First-principles data

According to PET-OMAD-S (machine-learned potential), AlIn [#123] (remark: doubtful: the cell and its end members may not have kept one structure) has a ΔE_mix vs. Fm-3m Al and Fm-3m In of 162.3 meV/atom.